When SrPbRu2O6 (space group I-42m, tetragonal) (biaxial ε∥ = +2.4%, (100) plane) is calculated with vdW-DF-cx, the DOS within ~0.2 eV of EF is 0.590 states/eV per atom, the spin polarization ratio near the Fermi energy is -24.90 % and the maximum site-projected spin moment is 1.086 μB.
We ran RPBE on Cu6PtGa (space group P4/mmm) (-1% biaxial strain in the (110) plane) and found that its DOS within ~0.2 eV of EF is 0.345 states/eV per atom.
When SnTe (space group Fm-3m) (on the lattice of GeTe) is calculated with PW91 (remark: doubtful), the DOS within ~0.2 eV of EF is 0.101 states/eV per atom.
When TaHfMoC3 (space group P3m1) (on the lattice of TaWMoC3) is calculated with GGA-PBEsol, the DOS within ~0.2 eV of EF is 0.364 states/eV per atom.
When V2N (space group P-3m1, trigonal) (in the Ta2N lattice) is calculated with GGA-PBE, the DOS within ~0.2 eV of EF is 0.697 states/eV per atom and the avg. Fermi velocity vF is 2.754 10⁵ m/s.
When ScZnTlC2 (space group P-4m2, tetragonal) (in the ScZnInC2 lattice) is calculated with GGA-PBEsol (remark: doubtful), the DOS within ~0.2 eV of EF is 0.112 states/eV per atom.
When LaAuCdCu (space group F-43m) (at 2 GPa) is calculated with GGA-PBE, the DOS within ~0.2 eV of EF is 0.870 states/eV per atom and the avg. Fermi velocity vF is 4.574 10⁵ m/s.
When SnGe6Pb (space group P3m1, trigonal) is calculated with PW91, the DOS within ~0.2 eV of EF is 0.113 states/eV per atom.
We ran AM05 on CuCo3 (space group R-3m, rhombohedral) and found that its DOS within ~0.2 eV of EF is 1.008 states/eV per atom, its avg. Fermi velocity vF is 3.008 10⁵ m/s, its spin polarization ratio near the Fermi energy is -69.06 % and its maximum site-projected spin moment is 1.745 μB.
We ran GGA-PBEsol on Hf2TiNbN4 (space group Pmmm, orthorhombic) (biaxial ε∥ = -1%, (100) plane) and found that its DOS within ~0.2 eV of EF is 0.376 states/eV per atom, its E_strain is 3.848 meV atom⁻¹ and its mean in-plane stress σ∥ (positive = tensile) is -5.697 GPa.
We ran DFT-LDA on CaAg (space group Cmcm, orthorhombic) (biaxial ε∥ = +1%, (001) plane) and found that its DOS within ~0.2 eV of EF is 0.587 states/eV per atom and its avg. Fermi velocity vF is 5.500 10⁵ m/s.
We ran DFT-LDA on V2SSe2 (space group P-3m1, trigonal) (at 4 gigapascals) and found that its DOS within ~0.2 eV of EF is 0.718 states/eV per atom and its maximum site-projected spin moment is 0.001 μB.